First-principles data

Formula  Space group  Method  Remark  Formation energy referenced to the P63mc phases of MgTe and MgS [meV atom⁻¹]
Mg3TeS2  Cmc21  TPSS  doubtful: it includes the strain energy of another functional's geometry  17.15